First-principles data

- orthorhombic Ga2Al2N3P [Cmm2, No. 35], neutral Al-on-Ga antisite (Al(Ga)), 32-atom host supercell, chemical potentials taken from the elemental phases: DFT-HSE06 defect formation energy -1.35 eV